DFT results

Within r²SCAN+rVV10, C4H9NOS2 (space group P-1) is found to have an elastic constant (C11) of 27.1 GPa, an elastic constant (C12) of 10.4 GPa, an elastic constant (C13) of 8.9 GPa, an elastic constant (C22) of 22.1 GPa, an elastic constant (C23) of 11.9 GPa and an elastic constant (C33) of 14.6 GPa.
Within r²SCAN + SOC, Ba5GeBi2 (space group Pnma) is found to have a valence spin splitting of 0.00 meV, a valence spin splitting coefficient α of 0.00 eV Å, a conduction spin splitting of 0.00 meV and a conduction spin splitting coefficient α of 0.00 eV Å.
Within r²SCAN, IrZn2Si (space group P63/mmc) (remark: metallic, and in good metals electrons carry most of the heat) is found to have a bulk over shear modulus of 2.36, a longitudinal sound speed of 5.12 km/s, a transverse sound speed of 2.67 km/s, a mean sound speed of 2.98 km/s, a Debye temperature of 363 K and a minimum lattice thermal conductivity of 0.97 W/(m K).
Rb2PtCl6 (space group Fm-3m) was studied in r²SCAN+rVV10, where its nearest neighbours (Pt–Cl) equals 2.33 Å and its nearest neighbours (Rb–Cl) equals 3.48 Å.